low-density non-crystalline InGaZnO4 (mass density 4.75 g/cm³), In atom (neighbours O at 2.07, 2.14, 2.17 and 2.17 Å; nearest metal In at 3.02 Å; 2.03 Å from the defect) with the most spin in its sphere at an O vacancy (charge +1; the missing O was bonded to 3 In; nearest metals In at 2.0 Å, In at 2.2 Å, In at 2.3 Å, Ga at 3.3 Å and Ga at 3.7 Å); LAK on r²SCAN geometries (remark: not checked against measurements; a learned potential made the glass; the isotropic part lacks core polarization; this form is never the stable one in HSE06); ¹¹⁵In isotropic hyperfine coupling constant 2599 MHz; smallest-magnitude principal value of the ¹¹⁵In hyperfine tensor 2540 MHz; middle eigenvalue of the In-115 hyperfine matrix (ordered by magnitude) 2544 MHz; principal hyperfine parameter A_ii of ¹¹⁵In (largest in magnitude) 2712 MHz